DFT results

Within DFT (r2SCAN), Se2S (P21/c) is found to have a calculated band-gap energy of 1.71 eV.
tetragonal thallium indium diselenide was studied in DFT (r2SCAN), where its calculated band-gap energy equals 1.04 eV. In the lab, it shows a band gap of 1.2 eV (indirect).
Within r2SCANh, NdTiTaO6 (Pc) (remark: 4f levels left out) is found to have a calculated band-gap energy of 4.91 eV.
nitric acid monohydrate ((H3O)NO3) (R3) was studied in r2SCAN+rVV10, where its calculated band-gap energy equals 4.27 eV.
Within G0W0 with spin-orbit coupling, Li6Mg2Ta5Sb5O30 (P1) is found to have a calculated band-gap energy of 5.42 eV.
Within hybrid DFT (HSE06), Cs2Hg2ZnSnSb4 (Pmn21) is found to have a calculated band-gap energy of 0.00 eV.
CrSbSiO6 (P-31c) was studied in r2SCAN+U, where its calculated band-gap energy equals 2.21 eV.
Within hybrid DFT (HSE06), SrZn2(AsO4)2 (P21/c) is found to have a calculated band-gap energy of 5.08 eV.
CsSnSb (P3m1) was studied in DFT (r2SCAN), where its calculated band-gap energy equals 0.36 eV.
Within DD-RSH-CAM with spin-orbit coupling, CuBe2BS4 (Pnma) is found to have a calculated band-gap energy of 3.91 eV.
Within an optimally tuned hybrid with spin-orbit coupling, In2GaSiS3 (P-3m1) is found to have a calculated band-gap energy of 1.81 eV.
LiYS2 (R-3m) was studied in DFT (r2SCAN), where its calculated band-gap energy equals 2.37 eV.
PZT 50/50 (Pb2ZrTiO6) (I4mm) was studied in DD-RSH-CAM with spin-orbit coupling, where its calculated band-gap energy equals 3.54 eV.
Mg2CdZnSi3As6S (P1) was studied in r2SCANh, where its calculated band-gap energy equals 2.41 eV.
Within hybrid DFT (HSE06), CuCo4InSe8 (F-43m) is found to have a calculated band-gap energy of 0.88 eV.
Within hybrid DFT (HSE06), CdAlGe3Si3AsS (R3m) is found to have a calculated band-gap energy of 0.00 eV.
Within hybrid DFT (HSE06), Ba3ReN3 (P63/m) is found to have a calculated band-gap energy of 0.00 eV.
La3ZnTiS7 (P63) was studied in hybrid DFT (HSE06), where its calculated band-gap energy equals 1.78 eV.
CaGeN2 (P212121) was studied in DFT (r2SCAN), where its calculated band-gap energy equals 3.35 eV.
Within hybrid DFT (HSE06), MgW2O6 (P42/mnm) is found to have a calculated band-gap energy of 2.12 eV.
Within hybrid DFT (HSE06), Mg7Si8O22(O2) (C2/m) is found to have a calculated band-gap energy of 5.68 eV.
Within hybrid DFT (HSE06), Cs3KPdPtC4 (Cm) is found to have a calculated band-gap energy of 2.21 eV.
Within hybrid DFT (HSE06), indium monosulfide (InS) (Pnnm) is found to have a calculated band-gap energy of 2.53 eV. As measured, InS (Pnnm) has a band gap of 2.07 eV (β, orthorhombic, indirect).
Within hybrid DFT (HSE06), Li3LaAt6 (C2/m) is found to have a calculated band-gap energy of 3.50 eV.
Within DFT (r2SCAN), Li2AuTaTe4 (P-42m) is found to have a calculated band-gap energy of 1.46 eV.
Within hybrid DFT (HSE06), TlNdSe2 (R-3m) (remark: 4f levels left out) is found to have a calculated band-gap energy of 1.66 eV.
Within DFT (r2SCAN), ScAsTe (Pnma) is found to have a calculated band-gap energy of 0.30 eV.
Within r2SCANh, KLi3Lu4Si4O16 (P1) is found to have a calculated band-gap energy of 5.92 eV.
Ba2SrWO6 (P21/c) was studied in hybrid DFT (HSE06), where its calculated band-gap energy equals 4.45 eV.
Within DFT-PBEsol, Bi2GeO5 (Cmc21) is found to have a calculated band-gap energy of 2.31 eV. In the lab, Bi2GeO5 (orthorhombic, Cmc21) shows an optical gap of 3.35 eV (powder, nanostructure, from absorption edge near 370 nm, nanosheet microflowers, UV-vis diffuse reflectance).
Within DFT (r2SCAN), CaRe4Si2 (P42/mnm) is found to have a calculated band-gap energy of 0.00 eV.
Rb4Sr3Bi(CO3)4SF3 (Pmm2) was studied in rev-vdW-DF2, where its calculated band-gap energy equals 1.81 eV.